Simulation summary

At the rev-vdW-DF2//r²SCAN+rVV10 level, the reaction [C5H7O2]* + Mo(NtBu)2(NMe2)2 → NMe2* + [C5H7O2]Mo(NtBu)2(NMe2)* (Mo(NtBu)2(NMe2)2 = bis(tert-butylimido)bis(dimethylamido)molybdenum) at a full inhibitor layer of acetylacetone (enol) (bound by Hacac → C5H7O2* + ½ H2; 2.7 per nm²), less one molecule per cell, on bare (110) face of tungsten (surface cell area 1.48 nm²) (remark: not checked against measurements; from a constrained structure, not a true saddle) shows a TS energy relative to separated reactants of 1.73 eV and a reaction barrier from the adsorbed state of 1.92 eV.